Computed values

PBEsol on HSE06 geometries gives a pair made of O-site F and Hf-site W (FO–WHf) in ordered Hf0.5Zr0.5O2 [Pc] (polar orthorhombic phase, Hf and Zr in alternate (001) planes, charge -1, spin 1, on the O site with 2 Hf and 1 Zr at a mean 2.11 Å, about C1 symmetry, nucleus: Zr with 7 O at 2.07 to 2.34 Å and 1 W at 2.81 Å, 2.81 Å from the atom with the most spin) (remark: not checked against measurements) a ⁹¹Zr nuclear quadrupole coupling constant (NQCC) of 35.9 MHz.